First-principles data

With LDA, we obtain for a 6-layer WSe₂ multilayer stacked AbA BcB CaC AbA CaC AbA from the bottom up (registry given bottom first, anions in caps) (remark: not checked against measurements) an average electrostatic potential at the atoms of layer 2 relative to those of layer 1 (layers numbered from the bottom) of -52.4 mV, an average electrostatic potential at the atoms of layer 3 relative to those of layer 2 (layers numbered from the bottom) of -65.9 mV, an average electrostatic potential at the atoms of layer 4 relative to those of layer 3 (layers numbered from the bottom) of -62.7 mV, an average electrostatic potential at the atoms of layer 5 relative to those of layer 4 (layers numbered from the bottom) of 61.1 mV and an average electrostatic potential at the atoms of layer 6 relative to those of layer 5 (layers numbered from the bottom) of -76.4 mV.